Ba2N in P63mc by r2SCAN+rVV10 => D_calc 4.60 g cm⁻³, energy above the convex hull of competing phases -22 meV atom⁻¹, cohesion energy 3.72 eV/atom, DOS at E_F 0.63 per eV per atom
magnesium cobalt oxide (Mg₃CoO₄) in Pm-3m by r2SCAN+U => net spin moment 0.00 Bohr magnetons per atom
lanthanum titanium vanadium oxide (La₂TiVO₆) in P2₁/c by r2SCAN+U => average volume per atom 12.4 Å³/atom
cesium sodium yttrium bromide (Cs₂NaYBr₆) in I4/m by r2SCAN meta-GGA => net spin moment 0.00 Bohr magnetons per atom
CdGa₄Sb₄Se in R3m by r2SCAN+rVV10 => net spin moment 0.00 Bohr magnetons per atom
platinum silicide (PtSi) in I4/mmm by r2SCAN meta-GGA => computed band gap E_g 0.00 eV; vs measured: PtSi (B31, Pnma): band gap 0 eV (a metal, no gap)
NaSr3CrRu2ReO16 in P-4m2 by r2SCAN meta-GGA => net spin moment 0.00 Bohr magnetons per atom
cesium silver bismuth fluoride (CsAg₇Bi₈F₃₂) in Immm, (1 0 1) slab by r2SCAN meta-GGA => surface formation energy 0.30 J/m²
intermetallic Nb₃Cu₂Sn₂ in P4/mmm by r2SCAN meta-GGA => E_form 0.07 eV/atom
LiC₃₂O₄N₂H₃₃ in P1 by r2SCAN+D4 => bulk modulus K 10 GPa
Cd₈Mg₇SnTe₃₂Zn₁₆ in P-42m by HSE06 hybrid DFT => computed band gap E_g 1.06 eV
calcium manganese oxide (CaMnO₂) in R-3m by HSE06 hybrid DFT => computed band gap E_g 3.99 eV
CsNaNb₁₆O₃₂Sr₆ in Pm by r2SCAN meta-GGA => bulk modulus K 145 GPa
intermetallic Li₄Ir₃Al₅(1 0 1) slab in Imm2 by r2SCAN meta-GGA => surface formation energy 1.26 J/m²
Na2BaCuAlSi3 in Pmn21 by r2SCANh => computed band gap E_g 0.79 eV
technetium arsenide (TcAs) in P2₁3 by r2SCAN meta-GGA => computed band gap E_g 0.72 eV